DFT results

rev-vdW-DF2 run on C2H5* + O* → CH3CH* + OH* step on the (10-15) surface of Ru (remark: not checked against measurements) finished: ΔEr (each adsorbed species calculated separately) = 0.17 eV